First-principles data

formula; space group; case; theory; local moment on the Br atom (charge +1, in its PAW sphere) [μB]
rutile magnesium fluoride; P42/mnm, #136; bromine-for-fluorine substitution; r2SCAN; 0.59